Simulation summary

MnRhSiTi (F-43m); PET-OMat-S (machine-learned potential); lowest optical phonon at the zone centre (negative if imaginary) 262.1 cm⁻¹
Y2Hf2O7 (yttrium hafnate) (C2/m); PBEsol; volume 16 Å³ per atom